{"compound": "orthorhombic IrCa₂O₄", "space_group": "Cmmm", "system": "neutral calcium self-interstitial, 28-site supercell", "method": "HSE03", "density of states within about 0.4 eV of the Fermi energy [states/eV per atom]": 0.324}
{"compound": "tetragonal Mo₃Ta₅", "space_group": "P4/mmm", "system": "neutral molybdenum-on-tantalum antisite (site 3 of 3), 32-site supercell", "method": "rMS-RPBEl", "density of states within about 0.4 eV of the Fermi energy [states/eV per atom]": 0.865}
{"compound": "tetragonal AlPdPt₂", "space_group": "P4/mbm", "method": "BEEF-vdW", "density of states within about 0.4 eV of the Fermi energy [states/eV per atom]": 0.605}
{"compound": "monoclinic Pd₂AsTe", "space_group": "P2₁/c", "system": "substitutional germanium on the arsenic site, 1/8 substitution", "method": "PBEsol", "density of states within about 0.4 eV of the Fermi energy [states/eV per atom]": 0.463}
{"compound": "tetragonal Sn₃AlAuAg₁₁", "space_group": "P4/mmm", "method": "SCAN+rVV10", "remark": "doubtful", "density of states within about 0.4 eV of the Fermi energy [states/eV per atom]": 0.267}
{"compound": "tetragonal CoSc₂Mg", "space_group": "P4/mmm", "system": "substitutional zirconium on the scandium site, 1/16 substitution", "method": "HISS", "remark": "doubtful: the average over energy may be far from the value at the Fermi level itself, and can even change the other way", "density of states within about 0.4 eV of the Fermi energy [states/eV per atom]": 0.278, "spin polarization ratio near the Fermi energy [%]": 64.55}
{"compound": "orthorhombic CuGe₃As₄", "space_group": "Pmn2₁", "method": "r²SCAN+D3(BJ)-ATM", "density of states within about 0.4 eV of the Fermi energy [states/eV per atom]": 0.346}
{"compound": "trigonal AlFeMn₇Ta₃", "space_group": "P3m1", "method": "r2SCAN", "density of states within about 0.4 eV of the Fermi energy [states/eV per atom]": 0.861, "spin polarization ratio near the Fermi energy [%]": 28.20, "largest local spin magnetic moment μ_spin [Bohr magnetons]": 1.905}
{"compound": "tetragonal ordered InP₀.₃₇₅Sb₀.₆₂₅", "space_group": "P4mm", "system": "substitutional silicon on the phosphorus site (site 1 of 3), 1/6 substitution", "method": "HSE06", "density of states within about 0.4 eV of the Fermi energy [states/eV per atom]": 0.345}
{"compound": "Hf2PdSi2", "space_group": "C2/m", "system": "Al substituting for Si (next to 5 Hf, 3 Pd and 1 Si), 1 in 12", "method": "r2SCAN", "density of states within about 0.4 eV of the Fermi energy [states/eV per atom]": 0.396}
{"compound": "tetragonal ZnPd₆Zr", "space_group": "P4/mmm", "system": "neutral palladium vacancy (site 2 of 2), 32-site supercell", "method": "HSE06", "density of states within about 0.4 eV of the Fermi energy [states/eV per atom]": 0.330}
{"compound": "hexagonal AlTi₆As₂", "space_group": "P6̄2m", "method": "HSE06", "density of states within about 0.4 eV of the Fermi energy [states/eV per atom]": 0.328, "Hill shear modulus [GPa]": 78.82, "VRH Young's modulus [GPa]": 199.2, "C11 [GPa]": 264.3, "C12 [GPa]": 96.60, "C13 [GPa]": 98.18}
{"compound": "orthorhombic Ni₃CoY₂As₄", "space_group": "C222", "system": "substitutional antimony on the arsenic site (site 3 of 3), 1/12 substitution", "method": "PBEsol", "remark": "doubtful: it relaxed to a cell whose proportions differ from the given one's by over 8%", "density of states within about 0.4 eV of the Fermi energy [states/eV per atom]": 0.527, "spin polarization ratio near the Fermi energy [%]": -6.98, "total spin magnetic moment of the cell [Bohr magnetons]": 0.661, "largest local spin magnetic moment μ_spin [Bohr magnetons]": 0.475}
{"compound": "rhombohedral Co₃FeSi₄", "space_group": "R3", "system": "substitutional germanium on the silicon site (next to 6 Co, 1 Fe and 6 Si), 1/16 substitution", "method": "r2SCAN", "density of states within about 0.4 eV of the Fermi energy [states/eV per atom]": 0.403, "spin polarization ratio near the Fermi energy [%]": -31.78, "largest local spin magnetic moment μ_spin [Bohr magnetons]": 1.007}
{"compound": "tetragonal AuRu₂Ti₃", "space_group": "P4/mmm", "system": "neutral gold vacancy, 24-site supercell", "method": "PBEsol", "density of states within about 0.4 eV of the Fermi energy [states/eV per atom]": 0.757}
{"compound": "tetragonal CoIrScB₂", "space_group": "I4̄m2", "system": "neutral cobalt vacancy, 25-site supercell", "method": "PBEsol", "density of states within about 0.4 eV of the Fermi energy [states/eV per atom]": 0.460}